Calculated properties

| formula | symmetry | system | method | remark | binding-energy shift of the Ga 2p photoemission peak from its position in the defect-free material [eV] |
|---|---|---|---|---|---|
| InGaZnO4 (IGZO) | P2/m | Zr_Ga, Ga and Zn ordered in rows, charge +1, atom: Ga with 5 O at 1.87 to 2.43 Å, 3.2 Å from the defect | PBEsol ΔSCF on r²SCAN geometries | such values missed their lab check, which had only other elements | 0.50 |